First-principles data

K2Li2SeTe (P4mm, no. 99), -1.2% uniaxial strain parallel to [110] / hybrid DFT (HSE06) / softest optical mode frequency at q = 0 (negative if unstable): 79.52 1/cm